Computed values

cubic LiMgIrGe [F-43m], wavelength: 532, thickness: 10; PBEsol, from the optical spectrum; intraband plasma frequency 6.52 eV